Simulation summary

1. NaSn2As2 (R-3m): rev-vdW-DF2 formation enthalpy -0.3 eV per atom
2. monoclinic BaV₃Au (C2/m, No. 12): r2SCAN meta-GGA formation enthalpy -0.2 eV per atom
3. tetragonal ScTa₂Mo₂Co₁₀Zn₅ (I4/mmm, No. 139): r2SCAN meta-GGA formation enthalpy -0.1 eV per atom
4. cubic AcRuO₃ (Pm3̄m, No. 221): r2SCAN meta-GGA formation enthalpy -2.3 eV per atom
5. tetragonal Sr₂La₃Fe₂Nb₂P₂N₇ (I4/mmm, No. 139): r2SCAN meta-GGA formation enthalpy -1.3 eV per atom
6. orthorhombic ZrSi₂N₄ (Pbca, No. 61): r2SCAN meta-GGA formation enthalpy -1.4 eV per atom
7. CaCuO2 (C2/m): HSE06 hybrid DFT formation enthalpy -1.7 eV per atom
8. orthorhombic Sn₂WO₇ (Pmma, No. 51): r2SCAN+rVV10 formation enthalpy -1.9 eV per atom
9. tetragonal Nb₂OS₂ (I4/mmm, No. 139): r2SCAN+rVV10 formation enthalpy -1.4 eV per atom
10. orthorhombic Sc₇HfO₄N₄ (Cmmm, No. 65): r2SCAN meta-GGA formation enthalpy -2.7 eV per atom
11. monoclinic Ag₂TiNbS₄ (Pc, No. 7): r2SCAN+rVV10 formation enthalpy -1.0 eV per atom
12. Ni3TeO6-type Mn₂FeWO₆: PBE0 formation enthalpy -2.0 eV per atom
13. MnFe2O4 (P3m1): r2SCAN+U formation enthalpy -1.7 eV per atom [measured: MnFe2O4 (cubic, Fd-3m): formation enthalpy -1228.8 kJ/mol (298 K)]
14. cubic PrZn₃WN₅ (P2₁3, No. 198): r2SCAN meta-GGA formation enthalpy -0.6 eV per atom
15. rhombohedral Ti₁₇CrO₃ (R3m, No. 160): GGA-PBEsol formation enthalpy -0.8 eV per atom
16. In7Si2 (C2/m): r2SCAN meta-GGA formation enthalpy 0.0 eV per atom
17. tetragonal Ta₃W (P4/mmm, No. 123): r2SCAN meta-GGA formation enthalpy 0.0 eV per atom
18. orthorhombic Li₂C₂ (lithium carbide) (Immm, No. 71): r2SCAN meta-GGA formation enthalpy -0.1 eV per atom [measured: formation enthalpy -14.2 kcal/mol (orthorhombic)]
19. triclinic SiP₂N₄S (P1̄, No. 2): r2SCAN meta-GGA formation enthalpy -0.6 eV per atom
20. cubic Co₃Pt (Pm3̄m, No. 221): r2SCAN meta-GGA formation enthalpy -0.1 eV per atom
21. triclinic La₂AlSe₅ (P1, No. 1): r2SCAN+rVV10 formation enthalpy -1.8 eV per atom
22. triclinic Cs₈CrO₅(N₃)₃F (P1, No. 1): r2SCAN+rVV10 formation enthalpy -1.1 eV per atom
23. cubic VPd₆Tl (Fm3̄m, No. 225): r2SCAN meta-GGA formation enthalpy -0.2 eV per atom
24. ScMgAsTe (Pnma): r2SCAN+rVV10 formation enthalpy -1.2 eV per atom
25. TaO2(NO3) (P-1): r2SCAN+rVV10 formation enthalpy -1.6 eV per atom
26. orthorhombic ordered NiSe₀.₅S₀.₅ (Pmmn, No. 59): r2SCAN+rVV10 formation enthalpy -0.4 eV per atom
27. tetragonal CaYFe₄Si₄ (P4/mmm, No. 123): GGA-PBEsol formation enthalpy -0.6 eV per atom
28. monoclinic Zn₂HfGeO₆ (C2/m, No. 12): r2SCAN meta-GGA formation enthalpy -2.3 eV per atom
29. monoclinic TiNb₅C₄ (C2/m, No. 12): r2SCAN meta-GGA formation enthalpy -0.7 eV per atom
30. rhombohedral Zn₂Ga₂AlAs₃S₂ (R3m, No. 160): HSE06 hybrid DFT formation enthalpy -0.7 eV per atom
31. orthorhombic Li₃AlCrO₅ (Pna2₁, No. 33): r2SCAN+U formation enthalpy -2.5 eV per atom
32. orthorhombic Nb₄F₇ (Cmmm, No. 65), without spin polarization: r2SCAN meta-GGA formation enthalpy -2.6 eV per atom